Calculated properties

1. wurtzite ZnO, As_O, charge +1, spin 1, about C1 symmetry, nucleus: Zn with 3 O at 1.93 to 1.94 Å and 1 As at 2.47 Å, 2.47 Å from the atom with the most spin: HSE06 (remark: the isotropic part lacks core polarization) ⁶⁷Zn A-tensor principal value closest to zero -1.88 MHz, intermediate-magnitude principal value of the ⁶⁷Zn hyperfine tensor -14.4 MHz, ⁶⁷Zn A-tensor principal value (largest by magnitude) -14.7 MHz